Simulation summary

- CaGeO3 wollastonite, (001) surface plane: r2SCAN (remark: perhaps lowered by a distortion) surface energy 0.70 J m-2
- Tb3Ni4Si4 (space group Immm), (105) surface plane, spin-restricted: r2SCAN surface energy 1.59 J m-2
- LiZr2N3 (space group Cmcm), (001) surface plane: r2SCAN surface energy 1.09 J m-2
- Lu4Ni2C5 (space group Pmm2), (111) surface plane, spin-restricted: r2SCAN surface energy 1.54 J m-2
- Sc2Fe3Si (space group P63/mmc), (0001) surface plane: r2SCAN surface energy 2.17 J m-2
- TcCo2In4 (space group P4/mmm), (112) surface plane: r2SCAN surface energy 1.08 J m-2
- Ag2HgSiTeS3 (space group Cm), (001) surface plane: r2SCAN+rVV10 surface energy 0.42 J m-2
- Al2O3 (space group Pbcn), (100) surface plane: r2SCAN surface energy 1.59 J m-2 [experiment: Al2O3 (phase not stated): mean surface energy 0.905 J/m² (face)]
- MgCd2S3 (space group Cmc21), (100) surface plane: r2SCAN+rVV10 surface energy 0.56 J m-2
- V5Ge3 (space group P63/mcm), (0001) surface plane: r2SCAN surface energy 1.70 J m-2
- Cu2BeGeTe4 (space group I-4), (100) surface plane: r2SCAN surface energy 0.60 J m-2
- Zr3TaFe8 (space group R3m), (01-15) surface plane: r2SCAN surface energy 2.59 J m-2
- Rb2Cd2Si2O7 (space group P-31m), (10-12) surface: r2SCAN+rVV10 surface energy 1.00 J m-2
- AgCdAlTe3 (space group C2221), (100) surface plane: r2SCAN surface energy 0.31 J m-2
- Fe5SiB2 (space group I4/mcm), (103) surface: r2SCAN surface energy 2.48 J m-2
- Pr3Pd4Ge4 (space group Immm), (105) surface plane: r2SCAN surface energy 1.17 J m-2